| Compound | Symmetry | Functional | Result |
|---|---|---|---|
| Ti3CP | Cmcm | r2SCAN | ρ × λ (worst axis) 28.7 ×10⁻¹⁶ Ω m² |
| trigonal CeLi2Br6 | P-31m, #162 | r2SCAN+rVV10 | B/G 1.87; speed of longitudinal sound waves 2.57 km s⁻¹; transverse wave speed cT 1.44 km s⁻¹; average sound velocity 1.60 km s⁻¹; T_Debye 156 K; minimum lattice thermal conductivity 0.33 W m⁻¹ K⁻¹ |
| monoclinic Pt3PdSi4 | Pm, #6 | r2SCAN | ρ × λ (worst axis) 20.3 ×10⁻¹⁶ Ω m² |
| CuPtSe3 | C2/m | r2SCAN | number of electrons in occupied 3d states per Cu atom 9.6; DOS-weighted average of E − EF over occupied Cu 3d states -2.52 eV; number of electrons in occupied 5d states per Pt atom 8.4; DOS-weighted average of E − EF over occupied Pt 5d states -4.13 eV; number of electrons in occupied 4p states per Se atom 4.4; DOS-weighted average of E − EF over occupied Se 4p states -3.43 eV |
| monoclinic BiNa2SbS4 | P2/m, #10 | r2SCAN | b-axis electron effective mass 0.20 m₀; electron effective mass along a 0.20 m₀; electron effective mass perpendicular to the ab plane 2.8 m₀ |
| Mg3Ga2S6 | R3 | r2SCAN | stiffness coefficient c11 66.9 GPa; stiffness coefficient c12 28.3 GPa; stiffness coefficient c13 26.8 GPa; stiffness coefficient c33 85.5 GPa; stiffness coefficient c44 19.3 GPa; stiffness coefficient c14 -0.2 GPa |
| BaIn2 | P63/mmc | r2SCAN | volume per atom 33 Å^3/atom |
| BaCa2Ag4 | Immm | r2SCAN | shear modulus 16.2 GPa; elastic modulus (E) 42.5 GPa; transverse contraction ratio 0.31; ρ 5.49 g/cc; B 36.8 GPa; universal anisotropy factor AU 0.40 |
| CsMgPO4·6H2O | P63mc | r2SCAN+rVV10 | average net Bader charge per Cs atom 0.91 e; average net Bader charge per Mg atom 1.79 e; average net Bader charge per H atom 0.64 e; average net Bader charge per P atom 3.86 e; average net Bader charge per O atom -1.43 e |
| α-copper(II) hypophosphite | - | r2SCAN+rVV10 | E_VBM − E_VBM(opposite spin) 0.03 eV; spin splitting between the conduction band edges 3.43 eV |
| tetragonal Pt4Rh4V | I4/mmm, #139 | r2SCAN | density of electronic states at εF 0.76 per eV per atom |
| orthorhombic InCoSc | Cmcm, #63 | r2SCAN | heat of formation -0.3 eV per atom |